Formula, System, Functional, Remark, XPS chemical shift of Si 2p3/2 vs. Si bonded to 4 H in SiH4(g) (adsorbate-free surface work function added) [eV]
clean Ta(110) surface, "Si atom (in SiH; bonded to H, and to 4 Ta of the surface) of reacted SiH4 (split into SiH (on Ta) and 3 × H (on Ta)), adsorbate coverage of 0.81 per nm²", RPBE ΔSCF on r²SCAN+rVV10 geometries, not checked against measurements; other products may be lower, -4.08